Calculated properties

When Be5Si2N6 (space group Pmma) is calculated with HSE06, the average volume per atom is 7.6 Å³ per atom.
We ran r2SCAN on RbBePO4 (space group Pna21) and found that its average volume per atom is 13.2 Å³ per atom.
When TaWAs2 (space group P-6m2) is calculated with r2SCAN, the average volume per atom is 16.7 Å³ per atom.
When Cs2NaCu5Se6 (cesium sodium copper selenide) (space group P-4m2) is calculated with r2SCAN, the average volume per atom is 24.2 Å³ per atom.